First-principles data

PBEsol predicts that tetragonal cadmium zinc phosphide CdZn2P2 in #111 (at 5 GPa) has a lattice constant a of 5.636 Å, a lattice constant c of 5.773 Å, a density of 5.527 g/cm³, a mean distance to the nearest neighbour of 2.428 Å, a shortest distance from Cd to its first shell of neighbours of 2.560 Å and a longest distance from Cd to its first shell of neighbours of 2.886 Å. GFN1-xTB (tight binding) gives trigonal ordered Al0.25Ga0.75N in #156 (-0.75% uniaxial strain along [11-20]) a volume of 12.8 Å³/atom. GW (G0W0 from PBE) predicts that orthorhombic ordered AlP0.25As0.75 in #25 (+3% biaxial strain in the (001) plane) has a calculated smallest direct gap of 1.702 eV. PBE predicts that WC-type molybdenum mononitride in #187 has a density of states within about 0.2 eV of the Fermi level of 0.560 states/eV per atom and a mean Fermi velocity of 6.108 10⁵ m/s. LDA gives a sheet of WReO6 (+1% biaxial strain in its plane) (remark: doubtful) a work function of 7.04 eV. rigid-ion Morse (force field) predicts that ZrTi2O6 in C2 (+1.5% biaxial strain in the (100) plane, other dimensions held) (remark: doubtful) has an energy relative to the unstrained cell of 5.518 meV/atom and a mean in-plane stress, positive in tension of 2.631 GPa. HSE06@PBE predicts that rhombohedral zinc hafnium tin oxide Zn2HfSnO6 in #146 (at 4 GPa) has a calculated band gap of 4.70 eV. PBEsol predicts that Al2PAs in R3m (+1.5% uniaxial strain along [0001]) has a calculated smallest direct gap of 2.108 eV. RPBE gives cubic Ni4TiSiO8 in #216 (on the lattice of Ni4TiGeO8) a largest spin moment on one atom of 1.567 μB. PBE predicts that monoclinic Fe-Co-Pt compound FeCo2Pt in #8 (+0.75% uniaxial strain along [001]) has a magnetic moment of 1.61 μB/atom. SevenNet-l3i5 (machine-learned potential) gives CoPt2Ni in Pmmm a volume of 13.4 Å³/atom. PBE predicts that β-molybdenum monoboride in #63 has a density of states within about 0.2 eV of the Fermi level of 0.455 states/eV per atom and a mean Fermi velocity of 5.671 10⁵ m/s. r2SCAN gives a sheet of GeSb2STe3 (+1.5% uniaxial strain in its plane, at right angles to a shortest lattice vector) (remark: doubtful) an ionization potential of 5.10 eV. LDA predicts that tetragonal manganese copper nitride MnCu3N in #123 (remark: not the ground state) has a magnetic moment of 0.62 μB/atom. CHGNet 0.3.0 (machine-learned potential) gives tetragonal ordered Mo0.5W0.5O3 in #99 (-1.2% biaxial strain in the (110) plane) a volume of 14.2 Å³/atom. In the lab, HfO2 (cubic, Fm-3m) at ambient pressure shows a = 5.11 Å. In the lab, HfO2 (fluorite, Fm-3m) at ambient pressure shows a density of 10.3 g/cm³ (high-temperature phase). PBE gives cubic hafnium(IV) oxide (at 12 GPa) a lattice constant a of 5.000 Å, a density of 11.19 g/cm³, a mean distance to the nearest neighbour of 2.165 Å, a shortest distance from Hf to its first shell of neighbours of 2.165 Å, a longest distance from Hf to its first shell of neighbours of 2.165 Å and a change in volume of -4.246 %.